Computed values

crystal; space group; case; functional; remark; result
gaseous triplet CuH(NH2)Cp; -; -; ωB97X-D3(BJ); "a species has a lower, rearranged form; a species is a high-lying triplet, not what would really form"; μ_tot 2.57 D
the gas-phase dissociation 1-C4H8 → C2H5 + C2H3; -; parent molecule: 1-butene; r²SCAN-D4//ωB97X-D3(BJ); not checked against measurements; BDE(0 K) 3.85 eV
gas-phase dissociative electron attachment e⁻ + InMe(nPr) → In(nPr) + CH3⁻; -; -; PBE0-D3(BJ)//ωB97X-D3(BJ); not checked against measurements; reaction threshold energy from thermochemistry at 0 K 1.25 eV
amorphous In-Ga oxide (In:Ga = 1:5); -; "In atom (neighbours O at 2.06, 2.10, 2.18, 2.20, 2.28 and 2.41 Å; nearest metal Ga at 2.96 Å; 4.02 Å from the defect) at an O vacancy (charge +1; the missing O was bonded to 3 Ga; nearest metals Ga at 1.7 Å, Ga at 1.9 Å, Ga at 2.2 Å, Ga at 3.4 Å and Ga at 3.5 Å)"; LAK on r²SCAN geometries; "not checked against measurements; a learned potential made the glass; the isotropic part lacks core polarization; this form is never the stable one in HSE06"; "a_iso(¹¹⁵In) 60.9 MHz; ¹¹⁵In HFCC (smallest-magnitude principal component) 57.9 MHz; ¹¹⁵In A-tensor principal value (middle by absolute value) 58.1 MHz; ¹¹⁵In HFCC (largest-magnitude principal component) 66.7 MHz"
monoclinic zirconia; #14; Rh_{Zr} center, lowest formation energy configuration for each q; r2SCAN; not checked against measurements; "lowest principal value of the elastic dipole tensor for q = -1, EF = E_VBM (positive = expansive) -8.1 eV; middle of the three eigenvalues of the elastic dipole P, charge state q = -1, Fermi level pinned at the VBM, P > 0 for expansion -0.3 eV; largest principal value of the elastic dipole tensor in charge state -1 with the Fermi level at the VBM (positive for lattice expansion) 4.9 eV"
aqueous conversion of [Ti(C4H4O6)(OH)2(H2O)2] (distorted octahedral, singlet, ligand bound by 1 alcohol O and 1 carboxyl O, protonated at alcohol O and carboxyl O) to [Ti(C4H3O6)(OH)(H2O)2] (octahedral, singlet, ligand bound by 1 alcohol O and 2 carboxyl O, protonated at alcohol O); -; "balanced by liquid water; ligand, in any protonation state: L-tartrate"; r²SCAN-D4/SMD//B3LYP-D4 with no outer waters; not checked against measurements; standard Gibbs energy change at 25 °C 3.7 kJ mol⁻¹
amorphous SiO2 with 4.1 OH per nm²; -; "reaction CH3O3S* + H2 → MeSO3H + H* at a full inhibitor layer of methanesulfonic acid (bound by MeSO3H + OH* → CH3SO3* + H2O; 3.4 per nm²), 1.45 nm² cell"; optB88-vdW//r²SCAN+rVV10; "r2SCAN+rVV10 missed its lab check on layers' densities and losses; one patch of a glass that a learned potential made; the slab has a lower form"; "Ea from the adsorbed state 1.85 eV; ΔETS (vs. separated reactants) 1.69 eV; ΔE_rxn (separated reactants → adsorbed products) 0.53 eV; ΔE, separated reactants → separated products 1.34 eV; desorption energy of the gaseous by-product 0.82 eV"
In-Ga-Zn oxide (amorphous, 1:4:1 metal atomic ratio); -; "Ga atom (bonded to 4 O; 2.45 Å from the defect) at interstitial H (charge +1; as a hydroxyl; nearest metals In at 2.4 Å, Ga at 2.5 Å, Ga at 2.6 Å, Ga at 2.8 Å and Ga at 3.0 Å)"; r2SCAN; "not checked against measurements; a learned potential made the glass; without the cell's charged background, about 0.2 eV higher per unit of positive charge; with the core hole its sign may differ"; "initial-state Ga 1s binding energy relative to the average for gallium in the defect-free film 0.14 eV; initial-state ΔBE(Ga 1s) vs. the same atom without the defect 0.41 eV"
Zn–Sb pair (neutral atoms, isolated); -; collision treated classically, repulsive wall only, lowest state found, as a function of relative translational energy; scalar-relativistic MP2; not checked against measurements; "σm at 100 eV 4.42 Å²; σm at 300 eV 2.86 Å²"
gas-phase reaction SiMe(NMe2)3 + NH3 → Si(NH2)(NMe2)3 + CH4; -; -; r²SCAN-D4//PBE0-D3(BJ); -; 298 K reaction enthalpy -68.7 kJ mol⁻¹
polar orthorhombic (Pca21) HfO2 with Ca on 6.25% of the cation sites and Mo on 6.25% of the cation sites; -; stress-free, one quasi-random Hf28Ca2Mo2O64 cell, uniform polarization reversal with the polar and spacer layers swapping roles; LDA; not checked against measurements; "energy difference between the reversed and initial states at fixed dopant positions -3.4 meV per formula unit; switched charge density along c divided by two (Ps) 56.9 μC cm⁻²"
organosilicate glass (SiCOH) with 25% of its bridges as Si-CH₂-Si (Si₃₂C₁₆O₄₈H₃₂ model); -; one N2 molecule; transition-state theory on rev-vdW-DF2 on r²SCAN+rVV10 geometries; "not checked against measurements; the glass is a bond-switching model; uncertain by an order of magnitude or more; a real film may be far more permeable; in some cells the top is approximate, as no saddle converged"; "dilute-gas permeability at 25 °C (log10 of the value in mol/(m s Pa), median of 5 cells) -27.1; dilute-gas permeability at 200 °C (log10 of the value in mol/(m s Pa), median of 5 cells) -22.4; dilute-gas permeability at 400 °C (log10 of the value in mol/(m s Pa), median of 5 cells) -20.0"